Computed values

[r²SCAN] Ca1 Ir2 P2 [P3_221, #154]: net magnetization = 0.00 μ_B/atom
[r2SCAN+rVV10] ErUPt6 [P4/mmm] (remark: 4f moments left out; the magnetic order is undecided): net magnetization = 0.00 μ_B/atom